Computed values

According to MACE-MPA-0 (machine-learned potential), HfZn₅ in Cmmm has a bulk modulus of 99 GPa.
According to MACE-MPA-0 (machine-learned potential), V₅RhSi₂ in P4̄m2 has a bulk modulus of 195 GPa.
At the PBEsol level, Ga₃AlSbAs₃ in Amm2 shows a bulk modulus of 64 GPa.
According to HISS+SOC, CsKOsO₄ in I4̄ has a bulk modulus of 16 GPa.
According to PET-MAD-S 1.6 (machine-learned potential), RaSnF₆ in R3̄ has a bulk modulus of 43 GPa.
At the PBEsol level, Ti₂NbC₂ in C2/c shows a bulk modulus of 197 GPa.
According to MACE-MPA-0 (machine-learned potential), Cu₅S₄Te in R3m has a bulk modulus of 68 GPa.
According to PBEsol, Ru₂IrNi₂Al₅ in P4mm has a bulk modulus of 203 GPa.